Simulation summary

compound, system, method, remark, stable charge with the Fermi level at the VBM of amorphous In3GaZn2O8 [e], stable charge with the Fermi level at the CBM of amorphous In3GaZn2O8 [e]
O vacancy near the amorphous HfO2/amorphous In3GaZn2O8 interface, "2.9 Å deep in a-In3GaZn2O8, measured from interface 1", HISS, one site in one model; shallow levels aren't counted; includes a wider rearrangement of the stack; a lower structure may be missing, 2, 0.00